r²SCAN+rVV10 run on polar Pca2₁ phase of Hf₀.₅Zr₀.₅O₂ with 3.12 cat.% Ca and 6.25 cat.% Ta, zero external stress, one special quasi-random Zr₁₅Hf₁₄Ta₂CaO₆₄ cell, domain-wall-free switching with interchange of the spacer and polar layers finished: mean travel of the anions relative to the cations = 0.575 Å, effective charge of an anion over its travel = -1.96 e
r²SCAN+rVV10 run on wurtzite-phase AlN in which 12.5% of the cations are replaced by magnesium and 12.5% by zirconium, with every second basal cation layer left undoped, no applied stress, Al₃₆Mg₆Zr₆N₄₈ supercell, polarization reversed uniformly by way of the layered hexagonal phase finished: mean travel of the anions relative to the cations = 1.166 Å, effective charge of an anion over its travel = -2.95 e